Within WC, fluorite TiO2 [Fm-3m] is found to have a computed lowest direct band-gap energy E_dir of 1.788 eV. Experimentally, TiO2 (anatase, I41/amd) has a smallest direct gap of 3.5 eV.
Within hybrid DFT (HSE06), Al8N2P4SbAs [#42] (+1.5% strain applied along the [001] axis) is found to have a computed lowest direct band-gap energy E_dir of 0.821 eV.